Calculated properties

With r²SCAN+SOC, we obtain for Li₂AgAsO₄ (I4̄2m) a spin splitting of the valence band of 65 meV and a spin-orbit-induced spin splitting in the conduction band of 0.00 meV.
Calculations on ZrPd2Pt5 (I4/mmm) with r²SCAN yield a shear modulus of 70.1 GPa, a Young's modulus of 191 GPa, a Poisson's ratio (μ) of 0.36, a theoretical density of 16.9 g cm⁻³, a bulk modulus of 224 GPa and a universal elastic anisotropy (A_U) of 1.0.